DFT results

compound; case; functional; remark; lattice thermal conductivity at 300 K (with only the defect's force-constant change) [W/(m K)]
beta-silicon carbide; substitutional tin impurity at the carbon site, defect charge +2, spin moment 2 μ_B, concentration 1·10²⁰ cm⁻³, neglecting scattering by free electrons and holes; HSE06 (partly with r2SCAN force constants) + T-matrix and Boltzmann transport; "the same calculation in r2SCAN missed its lab check on dopants that give free carriers; the defect's scattering is probably a little low; leaves out scattering by the defect's spin or reorientation; may not be converged in the phonon mesh; rough, as its electronic state depends on the k-points"; 216